First-principles data

Calculations on rhombohedral PaCsAs2 (space group R-3m) with r2SCAN+rVV10 yield a shear modulus of 23 GPa and a Young's modulus of 60 GPa.
Calculations on monoclinic Al3Nd7LiNaO16 (space group Cm) with r2SCAN yield a shear modulus of 92 GPa and a Young's modulus of 231 GPa.
With r2SCAN, we obtain for monoclinic ordered PtGe0.5Si0.5 (space group P21/c) a shear modulus of 68 GPa and a Young's modulus of 180 GPa.
Calculations on Ga2SiO5 (space group Pnma) with r2SCAN yield a shear modulus of 72 GPa and a Young's modulus of 187 GPa.
With r2SCAN, we obtain for AlAsO4 (space group P3121) a shear modulus of 27 GPa and a Young's modulus of 64 GPa.
With r2SCAN+rVV10, we obtain for (AsH3)(H2S)7(As4S4)4 (space group P1) a shear modulus of 4 GPa and a Young's modulus of 11 GPa.
With r2SCAN, we obtain for K4WO5 (space group I4) a shear modulus of 14 GPa and a Young's modulus of 36 GPa.
With r2SCAN+rVV10, we obtain for CsLi2TlTiO4 (space group Pbam) a shear modulus of 20 GPa and a Young's modulus of 54 GPa.